First-principles data

Compound & Symmetry & Case & Functional & Remark & Result \\
\hline
PdAu intermetallic & - & film with its surfaces parallel to the (112̄0) planes, about 7 Å thick ({110} on the underlying cubic axes), with Pt for the outermost Pd & r²SCAN & - & work function Φ 5.02 eV \\
scandium indium aluminum nitride (ScInAl₄N₆) & Cm, No. 8 & - & LDA & - & theoretical density 4.222 g cm⁻³; average nearest-neighbor distance ⟨dNN⟩ 1.912 Å; lattice parameter a 11.76 Å; b-axis lattice constant 3.209 Å; c 7.536 Å; conventional unit cell angle β 103.3 degrees \\
In₅As₄Sb & Cm, No. 8 & - & LDA & doubtful: it includes the strain energy of another functional's geometry & formation energy -0.17 eV/atom \\
L12 Pt₃Mn & - & (111) surface plane, 4.5 Å film & GGA-PBE & - & surface energy per unit area 1.64 J m⁻² \\